First-principles data

Al-doped 180° (110) domain wall (Al on the Hf site) in the polar orthorhombic Pca2_1 phase of Hf0.5Zr0.5O2 (with the tetragonal pattern reversed and the polar layers in register, cations ordered in planes that alternate along c, charge -1, defect at (0, 0, 0) of the non-polar parent's cell, one defect per 74 Å² of wall) was studied in r2SCAN+rVV10, where its d_min(Al) at the lowest-energy domain-wall site equals 1.85 angstrom, its Al Bader charge at the energetically favoured wall site equals 2.59 e, its minimum Al bond length in the lower-energy domain equals 1.89 angstrom and its Bader charge on Al in the energetically favored domain equals 2.60 e.